With r²SCAN molecular dynamics, we obtain for one impact of a neutral 5 eV Ar atom on (0001) surface of graphite (impact at 60° to the surface normal on a slab at 0 K, incoming line at perpendicular distances of 1.38 and 1.31 Å from two uppermost C atoms, depth positive below the highest host atom and negative above) (remark: the total energy wasn't well conserved; one trajectory, not a mean) a projectile's kinetic energy 88.4 fs into the simulation of 3.62 eV, a projectile's kinetic energy 119.6 fs into the simulation of 3.78 eV, a projectile's kinetic energy 135.2 fs into the simulation of 3.82 eV, a projectile's kinetic energy 150.7 fs into the simulation of 3.84 eV and a projectile's kinetic energy 181.9 fs into the simulation of 3.84 eV.
Calculations on gaseous Hf(SH) (name: (sulfanyl)hafnium) with ωB97M-V//ωB97X-D3(BJ) yield a hafnium 6s content of the orbital containing the added electron in the rearranged negative ion of 49 %, a hafnium 5d content of the orbital containing the added electron in the rearranged negative ion of 31 %, a hydrogen 1s content of the orbital containing the added electron in the rearranged negative ion of 4 %, a fraction of the rearranged anion's excess-electron orbital lying outside the occupied free-atom shells of 11 % and a r_rms of the excess-electron orbital (rearranged anion) of 2.0 Å.
Calculations on the conversion of adsorbed CH2CHCH(CH2)O and adsorbed oxygen into adsorbed CH2CH(O)CHCH and adsorbed OH on Ir(111) with rev-vdW-DF2 yield a C–H distance in the transition state, breaking bond of 1.40 Å, a length of the forming H-O bond in the transition state of 1.22 Å, a transition-state imaginary-mode wavenumber with immobile slab atoms, sign dropped of 1449 cm⁻¹, a net Bader charge of the adsorbate at the transition state of -1.16 e and a ZPE difference between transition state and initial state of -0.18 eV.
Calculations on an O atom (bonded to 2 In and 2 Zn; 3.97 Å from the defect) at an O vacancy (charge 0; the missing O was bonded to 1 In and 2 Zn; nearest metals In at 1.2 Å, Zn at 2.3 Å, Zn at 2.4 Å, In at 3.0 Å and Zn at 3.1 Å) in amorphous In-Ga-Zn oxide (In:Ga:Zn = 2:1:3) with DFT (r2SCAN) (remark: such values missed their lab check; a learned potential made the glass; includes a lasting rearrangement of the glass) yield a C_Q(¹⁷O) of 2.28 MHz and an asymmetry parameter of the nuclear quadrupole interaction of 0.11.